aq. reaction producing Si(OH)(OCH3)(OSiH3)2 + H2O from Si(OH)(CH3)(OSiH3)2 + H2O2, undissociated molecules at 1 mol/L in pure water, no explicit solvent | DLPNO-CCSD(T)/CBS//B3LYP-D4 plus ωB97M-V/SMD solvation (remark: checked against only a few measurements) | reaction Gibbs energy ΔrG at 25 °C: -332.2 kJ mol⁻¹
aq. reaction producing SiF(OH)3 + SiH3(PH2) from HF + Si(OH)3(SiH2PH2), undissociated molecules at 1 mol/L in pure water, no explicit solvent | ωB97M-V/C-PCM//B3LYP-D4 (remark: checked against only a few measurements) | reaction Gibbs energy ΔrG at 25 °C: -165.3 kJ mol⁻¹
aq. reaction producing SiF(OH)3 + Si2H6 from HF + Si(OH)3(SiH2SiH3), undissociated molecules at 1 mol/L in pure water, no explicit solvent | PBE0-D3(BJ)/SMD//B3LYP-D4 (remark: checked against only a few measurements; the continuum hydrates HF too weakly) | reaction Gibbs energy ΔrG at 25 °C: -139.9 kJ mol⁻¹
aq. reaction producing SiF3(ONH2) + H2 from SiHF3 + NH2OH, undissociated molecules at 1 mol/L in pure water, no explicit solvent | r2SCAN-D4/SMD//B3LYP-D4 (remark: checked against only a few measurements) | reaction Gibbs energy ΔrG at 25 °C: -75.8 kJ mol⁻¹
aq. reaction producing SiH3(NH2) + SiCl(OH)2(OOH) from H2O2 + SiCl(OH)2(NHSiH3), undissociated molecules at 1 mol/L in pure water, no explicit solvent | DLPNO-CCSD(T)/CBS//B3LYP-D4 plus ωB97M-V/SMD solvation (remark: checked against only a few measurements) | reaction Gibbs energy ΔrG at 25 °C: -5.3 kJ mol⁻¹
the aqueous reaction H2O2 + SiH2(OH)(GeH3) → H2O + SiH(OH)2(GeH3), undissociated molecules at 1 mol/L in pure water, no explicit solvent | LC-ωPBE-D3(BJ)/SMD//B3LYP-D4 (remark: checked against only a few measurements) | reaction Gibbs energy ΔrG at 25 °C: -438.1 kJ mol⁻¹
aqueous reaction H2O + Sn(OH)(OSnOH) → Sn(OH)2 + Sn(OH)2, undissociated molecules at 1 mol/L in pure water, no explicit solvent | DLPNO-CCSD(T)/CBS//B3LYP-D4 plus ωB97M-V/SMD solvation (remark: checked against only a few measurements) | reaction Gibbs energy ΔrG at 25 °C: -3.7 kJ mol⁻¹
reaction producing Sc(OH)2(NH2)(H2O) plus ScCl3(H2O) from Sc(OH)2(NHScCl2(H2O))(H2O) and HCl in aqueous medium, undissociated molecules at 1 mol/L in pure water, no explicit solvent | DLPNO-CCSD(T)/CBS//B3LYP-D4 plus ωB97M-V/SMD solvation (remark: checked against only a few measurements) | reaction Gibbs energy ΔrG at 25 °C: -90.7 kJ mol⁻¹
aq. reaction producing H2O + SiH(OH)2(SiH3) from H2O2 + SiH2(OH)(SiH3), undissociated molecules at 1 mol/L in pure water, no explicit solvent | DLPNO-CCSD(T)/CBS//B3LYP-D4 plus ωB97M-V/SMD solvation (remark: checked against only a few measurements) | reaction Gibbs energy ΔrG at 25 °C: -447.4 kJ mol⁻¹
the aqueous reaction NH2OH + GeH3(GeH3) → GeH2(GeH3)(ONH2) + H2, undissociated molecules at 1 mol/L in pure water, no explicit solvent | DLPNO-CCSD(T)/CBS//B3LYP-D4 plus ωB97M-V/SMD solvation (remark: checked against only a few measurements) | reaction Gibbs energy ΔrG at 25 °C: 12.0 kJ mol⁻¹
the aqueous reaction S(O)2(OH)(OOH) + SiH(GeH3)3 → H2SO4 + Si(OH)(GeH3)3, undissociated molecules at 1 mol/L in pure water, no explicit solvent | LC-ωPBE-D3(BJ)/SMD//B3LYP-D4 (remark: checked against only a few measurements) | reaction Gibbs energy ΔrG at 25 °C: -422.7 kJ mol⁻¹
aq. reaction producing SiF(OH)3 + GeH4 from H2O + SiF(OH)2(GeH3), undissociated molecules at 1 mol/L in pure water, no explicit solvent | r2SCAN-D4/SMD//B3LYP-D4 (remark: checked against only a few measurements) | reaction Gibbs energy ΔrG at 25 °C: -108.1 kJ mol⁻¹
aq. reaction producing Si(OH)3(CH2NH2) + SiH3(OH) from Si(OH)2(OSiH3)(CH2NH2) + H2O, undissociated molecules at 1 mol/L in pure water, no explicit solvent | DLPNO-CCSD(T)/CBS//B3LYP-D4 plus ωB97M-V/SMD solvation (remark: checked against only a few measurements) | reaction Gibbs energy ΔrG at 25 °C: 8.3 kJ mol⁻¹
reaction H2O + Zr(OH)3(OZrF2(OH)) → ZrF2(OH)2 + Zr(OH)4 in aqueous solution, undissociated molecules at 1 mol/L in pure water, no explicit solvent | r2SCAN-D4/SMD//B3LYP-D4 (remark: checked against only a few measurements) | reaction Gibbs energy ΔrG at 25 °C: 6.5 kJ mol⁻¹
aq. reaction producing Ge(OH)(GeH3)2(ONH2) + GeH4 from NH2OH + Ge(OH)(GeH3)3, undissociated molecules at 1 mol/L in pure water, no explicit solvent | r2SCAN-D4/SMD//B3LYP-D4 (remark: checked against only a few measurements) | reaction Gibbs energy ΔrG at 25 °C: -5.6 kJ mol⁻¹
the aqueous reaction H2O2 + Hf(OH)3(NHHf(OH)3) → Hf(OH)3(OOH) + Hf(OH)3(NH2), undissociated molecules at 1 mol/L in pure water, no explicit solvent | ωB97M-V/C-PCM//B3LYP-D4 (remark: checked against only a few measurements) | reaction Gibbs energy ΔrG at 25 °C: -71.5 kJ mol⁻¹